Calculated properties

With r²SCAN ΔSCF on r²SCAN+rVV10 geometries, we obtain for a C atom (bonded to 3 H and Al) of intact adsorbed AlMeCl2 on amorphous SiO2 with 4.1 OH groups/nm² (adsorbed at a surface density of 0.69 × 10¹⁴ per cm²) (remark: not checked against measurements; one small patch, and a learned potential made the glass; the surface is metastable, as it has a lower form) a core-level C 1s binding-energy shift (relative to C bonded to 3 H and Al in gaseous AlMeCl2) of -1.32 eV, an initial-state part of the C 1s shift (relative to C bonded to 3 H and Al in gaseous AlMeCl2) of -0.76 eV and a final-state (screening) part of the C 1s shift (relative to C bonded to 3 H and Al in gaseous AlMeCl2) of -0.56 eV.